Crystal; Space group; System; Theory; Remark; v_F (Fermi-surface average) [×10⁵ m/s]
trigonal LaGeI; No. 164; r2SCAN structure; DFT (PBEsol); without dispersion, so weakly bound layers or chains may lie too far apart; 4.93
Ta5Ge3B; P63/mcm; r2SCAN structure; LAK; -; 4.76
Ti2InC MAX phase; -; r2SCAN structure; LAK; -; 5.54
hexagonal Cu3Sn; No. 194; r2SCAN structure; DFT (r2SCAN); -; 10.9
Na2Li5Sn4; R-3m; r2SCAN structure; DFT (PBEsol); -; 5.88
Li7Ge2; Cmmm; r2SCAN structure, axes c < a < b; DFT (r2SCAN); -; 6.17
tetragonal Ca5Si3; No. 140; r2SCAN structure; LAK; "the structure isn't fully relaxed; its Fermi surface is small, so slight doping could change this greatly"; 2.12
tetragonal TaMo2B2; No. 127; r2SCAN structure; r2SCAN + SOC; -; 5.30